Calculated properties

hexagonal diamond (C), (10-11) surface, H-terminated 4.8 Å slab; PBE; centre-to-centre vertical distance between the film's highest and lowest atoms other than hydrogen 4.751 Å; minimum interatomic distance excluding H atoms 1.529 Å
diamond cubic Si (001), H-terminated 10.9 Å slab; PBE; centre-to-centre vertical distance between the film's highest and lowest atoms other than hydrogen 9.509 Å; minimum interatomic distance excluding H atoms 2.353 Å
diamond-cubic Ge (111), H-terminated 6.5 Å slab; PBEsol; centre-to-centre vertical distance between the film's highest and lowest atoms other than hydrogen 4.002 Å; minimum interatomic distance excluding H atoms 2.442 Å
ordered Si0.5Ge0.5 (10-10) (R-3m), H-terminated 5.7 Å slab; PBE; centre-to-centre vertical distance between the film's highest and lowest atoms other than hydrogen 4.607 Å; minimum interatomic distance excluding H atoms 2.357 Å